rutile stannic oxide in No. 136, substitutional Rh on the Sn site (Rh<sub>Sn</sub>), charge +1, spin 1, about D2h symmetry, nucleus: Sn with 6 O at 2.06 to 2.07 Å, 4.77 Å from the atom with the most spin, mean of 4 alike; HSE06 (remark: the isotropic part lacks core polarization); isotropic ¹¹⁹Sn hyperfine coupling constant A<sub>iso</sub> 2.31 MHz; axial component b of the tin-119 hyperfine tensor (A∥ = A<sub>iso</sub> + 2b) -0.24 MHz